Calculated properties

At the PBE0 level, a pair made of aluminum replacing magnesium and fluorine replacing oxygen (AlMg–FO) in B1 magnesium oxide shows a (2+/0) thermodynamic transition level above the valence band edge of 6.30 eV.
According to DD-RSH-CAM, a missing copper atom (VCu) in SrCuInS₃ in No. 11 has a (0/1−) thermodynamic transition level above the valence band edge of 0.60 eV and a (0/1−) thermodynamic transition level below the conduction band edge of 1.73 eV.
According to r2SCAN with HSE06 band edges, F on S's site in Ag2SnGeS4 in Pmn21 (site 4b at 0.2 0.19 0.59) (remark: further charges may be stable) has a (1+/1−) thermodynamic transition level above the valence band edge of 1.27 eV and a (1+/1−) thermodynamic transition level below the conduction band edge of 0.92 eV.
According to PBE0, a pair made of nitrogen replacing oxygen and antimony replacing tin (NO–SbSn) in rutile tin dioxide has a (1+/0) thermodynamic transition level above the valence band edge of 2.15 eV.
According to r2SCAN with HSE06 band edges, Al vacancy in Al3BC3 in P63cm (site 6c at 0.35 0 0.89) (remark: further charges may be stable) has a (3+/1−) thermodynamic transition level above the valence band edge of 0.68 eV, a (3+/1−) thermodynamic transition level below the conduction band edge of 1.90 eV, a (1−/2−) thermodynamic transition level above the valence band edge of 1.14 eV, a (1−/2−) thermodynamic transition level below the conduction band edge of 1.43 eV, a (2−/3−) thermodynamic transition level above the valence band edge of 1.59 eV and a (2−/3−) thermodynamic transition level below the conduction band edge of 0.99 eV.
According to r2SCAN+rVV10 with HSE06 band edges, cobalt replacing arsenic (CoAs) in SbAsTeSe₂ in No. 160 has a (0/1−) thermodynamic transition level above the valence band edge of 0.18 eV and a (0/1−) thermodynamic transition level below the conduction band edge of 0.30 eV.
At the DD-RSH-CAM level, an yttrium antisite on the strontium site (YSr) in Sr₂YAlTe₅ in No. 36 (site 4a at 0 0.12 0.36) (remark: further charges may be stable) shows a (1+/0) thermodynamic transition level above the valence band edge of 1.97 eV and a (1+/0) thermodynamic transition level below the conduction band edge of 0.03 eV.
According to HSE06, Ti on Bi's site in Bi12TiO20 in I23 (remark: further charges may be stable) has a (1+/0) thermodynamic transition level above the valence band edge of 3.10 eV and a (1+/0) thermodynamic transition level below the conduction band edge of 0.43 eV.
At the HSE06 level, interstitial vanadium in brannerite-type zinc metavanadate (remark: further charges may be stable) shows a (2+/1+) thermodynamic transition level above the valence band edge of 3.17 eV and a (2+/1+) thermodynamic transition level below the conduction band edge of 0.64 eV.
According to HSE06, a pair made of silicon replacing hafnium and a fluorine interstitial defect (Si(Hf)–Fᵢ) in baddeleyite-type hafnia (remark: Si_Hf–F_i(+2) can rearrange into a lower defect; the host may rearrange around Si_Hf–F_i(0); Si_Hf–F_i can rearrange into a lower defect; the host may rearrange around Si_Hf–F_i(+2)) has a (2+/0) thermodynamic transition level above the valence band edge of 0.32 eV and a (2+/0) thermodynamic transition level below the conduction band edge of 5.37 eV.
At the r2SCAN with HSE06 band edges level, Hf vacancy in Ba3Hf2O7 in I4/mmm shows a (3−/4−) thermodynamic transition level above the valence band edge of 2.01 eV and a (3−/4−) thermodynamic transition level below the conduction band edge of 3.18 eV.
At the HSE06 level, titanium replacing niobium (TiNb) in monoclinic aluminum niobate shows a (1+/0) thermodynamic transition level above the valence band edge of 0.07 eV, a (1+/0) thermodynamic transition level below the conduction band edge of 4.60 eV, a (0/1−) thermodynamic transition level above the valence band edge of 1.47 eV and a (0/1−) thermodynamic transition level below the conduction band edge of 3.20 eV.
According to HSE06, Ti on Al's site in SrAl2O4 in P21 (site 2a at 0.27 0.65 0.2) has a (1+/0) thermodynamic transition level above the valence band edge of 4.72 eV and a (1+/0) thermodynamic transition level below the conduction band edge of 1.23 eV.
According to r2SCAN with HSE06 band edges, a missing silicon atom (VSi) in LiSi₂N₃ in No. 36 has a (3−/4−) thermodynamic transition level above the valence band edge of 4.07 eV and a (3−/4−) thermodynamic transition level below the conduction band edge of 2.43 eV.
According to DD-RSH-CAM, a missing oxygen atom (VO) in Sr₇Zr(BO₃)₆ in No. 148 (site 18f at 0.01 0.74 0.8) has a (2+/1+) thermodynamic transition level above the valence band edge of 4.61 eV, a (2+/1+) thermodynamic transition level below the conduction band edge of 3.47 eV, a (1+/0) thermodynamic transition level above the valence band edge of 4.95 eV, a (1+/0) thermodynamic transition level below the conduction band edge of 3.12 eV, a (0/1−) thermodynamic transition level above the valence band edge of 6.94 eV and a (0/1−) thermodynamic transition level below the conduction band edge of 1.13 eV.
According to r2SCAN+rVV10 with HSE06 band edges, nitrogen replacing selenium (NSe) in orthorhombic antimony triselenide (site 4c at 0.24 0.25 0.23) (remark: The perfect crystal gains by a distortion that a defect or a carrier set off in another calculation, so it is probably unstable at 0 K, and these numbers are for the undistorted form) has a (1+/1−) thermodynamic transition level above the valence band edge of 0.45 eV and a (1+/1−) thermodynamic transition level below the conduction band edge of 0.44 eV.